Computed values

| Compound | System | Functional | Remark | Result |
|---|---|---|---|---|
| dissociation of adsorbed Si2H6 into 2 adsorbed SiH3 on Rh(111) at a Si precoverage of 9.9 nm⁻² | surface cell area 1.01 nm² | harmonic transition-state theory on r2SCAN+rVV10//rev-vdW-DF2 | the same calculation in rev-vdW-DF2 missed its lab check on clean surfaces' barriers; the slab's lower magnetic state isn't used | log10 k_fwd (s⁻¹) at 200 °C 7.3; log10 k_fwd (s⁻¹) at 300 °C 8.0; log10 k_fwd (s⁻¹) at 400 °C 8.5; log10 of the reverse rate constant in s⁻¹ at 300 °C, per site at unit coverages -5.4; log10 of the fraction of gas-phase collisions with the surface that lead to reaction at 300 °C -3.8 |
| rutile TiO2 with 2 Al_Ti and 1 V_O per 8-f.u. cell | most energetically favorable configuration examined, (101) film epitaxially constrained to the SnO2 lattice, symmetry P1 | HSE06 on r2SCAN+rVV10 geometries | not checked against measurements | calculated VBM–CBM gap 3.8 eV |
| gas-phase abstraction Sc(MeCp)3 + H → Sc(cyclo[C(CH2)CHCHCHCH])(MeCp)2 + H2 | - | ωB97M-V//ωB97X-D3(BJ) | this method missed its lab check on activation energies | enthalpy of activation at 298 K (doublet pathway, from separated reactants) 22.5 kJ/mol |
| hydroxylated wurtzite ZnO(0001) slab carrying 5.6 bridging OH groups per square nanometer | band of the Mo-O stretch of O bonded to Mo (one mode per cell) at the reacting site after the step O-H* + MoO2Cl2 → O-MoO2Cl* + HCl, cell area 1.1 nm² | r2SCAN+rVV10 | not checked against measurements; the slab has an unscreened polarization field; the product may have lower forms | IR intensity per cell with the field normal to the surface 120 km/mol |